DFT results

HSE06 predicts that a neutral O monovacancy (v(O)) (site 5 of 5) in TaVO5 (space group Pmc21, orthorhombic) (periodic cell with 28 atoms) has a computed gap between filled and empty levels of 1.314 eV, a net spin moment of the cell of 2 μB and a largest spin moment on one atom of 0.788 μB.
SCAN predicts that Ga4B4P5TeSb2 (space group P1, triclinic) (long dopant–dopant distance) has a computed gap between filled and empty levels of 0.000 eV.
HSE06 gives a Rb dopant on a Ba site (Rb(Ba)) (14-fold site) in Ba5Au2Bi (space group Fmmm, orthorhombic) (1 out of 20) a computed gap between filled and empty levels of 0.000 eV.
HSE06 predicts that Li substituting for As in NbAs (space group I41md) (1 in 18) has a computed gap between filled and empty levels of 0.000 eV.
rVV10 predicts that a Bi dopant on a Mo site (Bi(Mo)) (site 1 of 2) in WMoSeTe3 (space group P3m1, trigonal) (1 out of 6) has a computed gap between filled and empty levels of 0.000 eV.
r2SCANh gives CuSiO3 (space group Pmma, orthorhombic) (remark: not the ground state) a computed gap between filled and empty levels of 2.886 eV and a largest spin moment on one atom of 0.732 μB.
r²SCAN gives neutral Sn on the Cd site (Sn(Cd)) in PbCdSn2Se4 (space group P2/m, monoclinic) (periodic cell with 32 atoms) a computed gap between filled and empty levels of 0.000 eV.
DD-RSH-CAM predicts that a Ge dopant on a B site (Ge(B)) (site 1 of 2) in huntite-type YAl3B4O12 (1 out of 8) has a computed gap between filled and empty levels of 4.285 eV and a net spin moment of the cell of 1 μB.
HSE06 gives Au substituting for Sn in Cu2HgSnTe4 (space group I-42m) (1 in 4) a computed gap between filled and empty levels of 0.000 eV.
HSE06 predicts that a neutral Mg monovacancy (v(Mg)) (site 1 of 2) in Mg2ScVO6 (space group R3, rhombohedral) (periodic cell with 40 atoms) has a computed gap between filled and empty levels of 2.185 eV, a net spin moment of the cell of 2 μB and a largest spin moment on one atom of 0.629 μB.
r²SCAN gives a P dopant on a Te site (P(Te)) (next to 2 Bi, 3 In and 1 Sb) in In2BiSbTe4 (space group P2/m, monoclinic) (1 out of 16) a computed gap between filled and empty levels of 0.000 eV.
r²SCAN gives Te substituting for Br (next to 2 Lu) in a sheet of LuScS2Br2 (1 in 12) a computed gap between filled and empty levels of 0.835 eV.
PBEsol predicts that an Al dopant on a Cd site (Al(Cd)) (site 1 of 8) in ordered CdS0.75Se0.25 (space group R3m, rhombohedral) (1 out of 24) has a computed gap between filled and empty levels of 0.000 eV.
rMS-RPBEl predicts that Ni substituting for Nb in Mg3Nb6O11 (space group P-3m1) (1 in 12) has a computed gap between filled and empty levels of 0.000 eV.
HSE06 predicts that a Pd dopant on an Ag site (Pd(Ag)) in Cs4Au3Ag (space group Pmm2, orthorhombic) (1 out of 4) has a computed gap between filled and empty levels of 0.000 eV.
r²SCAN predicts that neutral Ti on the Co site (Ti(Co)) (6-fold site) in inverse spinel Co2TiO4 (space group Imma, orthorhombic) (periodic cell with 28 atoms) (remark: not the ground state) has a computed gap between filled and empty levels of 0.000 eV.